According to PET-OMAD-S+D3(BJ) (machine-learned potential), orthorhombic Ga1 In1 S2 Te1 in Cmc21 has a bulk modulus of 41 GPa.